Calculated properties

SrPdAuSi₂ (I4̄m2), Ga_Si, site fraction 1/10 / HSE06 / substitution energy E_sub -0.13 eV
Sc₅AgS₈ (I4̄m2), Se_S (next to 4 Sc), site fraction 1/16 / r2SCAN / substitution energy E_sub 0.45 eV
Ge₂Si₂C (Imm2), B_Si (site 1 of 4), site fraction 1/20 / PET-OMAD-S (machine-learned potential) / substitution energy E_sub -0.40 eV
HfTiGe (P4/nmm), Nb substituting for Hf, 1 in 8 / r2SCAN / substitution energy E_sub 0.53 eV
TiPtNiZn (I4̄m2), Ta_Ti, site fraction 1/8 / MACE-MPA-0 (machine-learned potential) / substitution energy E_sub 0.85 eV
MgLaPt (P4/nmm), Au substituting for Pt, 1 in 8 / SCAN (remark: doubtful: it includes the strain energy of another functional's geometry) / substitution energy E_sub 0.71 eV
Hf₂Ge (I4/mcm), Al_Ge, site fraction 1/8 / PBEsol / substitution energy E_sub 1.18 eV
Ta₃Al (Pm3̄n), Zr_Ta, site fraction 1/24 / HSE06 / substitution energy E_sub 0.21 eV
Zn₈S₃Se₄Te (P3m1), In_Zn (site 2 of 8), site fraction 1/24 / r2SCAN+D3(BJ)-ATM / substitution energy E_sub 1.85 eV
Fe₃CoP₄ (Pm), Mn_Co, site fraction 1/4 / PET-OMat-S (machine-learned potential) / substitution energy E_sub 0.00 eV
ZrO2 (P42/nmc), Au substituting for Zr, 1 in 16 / vdW-DF-cx (remark: doubtful: it includes the strain energy of another functional's geometry) / substitution energy E_sub 12.97 eV
orthorhombic MgSiN2 (Pna21), F substituting for N (site 2 of 2), 1 in 16 / SevenNet-l3i5 (machine-learned potential) / substitution energy E_sub 1.94 eV
NbS₃-I (P1̄), Ge_S (site 4 of 6), site fraction 1/24 / HSE06 (remark: doubtful: it includes the strain energy of another functional's geometry) / substitution energy E_sub 2.55 eV
Nb₄O₅ (P4₂/nmc), Cu_Nb, site fraction 1/16 / HSE06 (remark: doubtful: it includes the strain energy of another functional's geometry) / substitution energy E_sub 3.61 eV
SrMg₅Y₄ (P4/mmm), Hf_Y (next to 8 Mg and 6 Y), site fraction 1/16 / r2SCAN+SOC (remark: doubtful: it includes the strain energy of another functional's geometry) / substitution energy E_sub 1.06 eV
FrAuCl₃ (I4/mmm), S_Cl (site 1 of 2), site fraction 1/24 / HSE06 (remark: doubtful: it includes the strain energy of another functional's geometry) / substitution energy E_sub 2.38 eV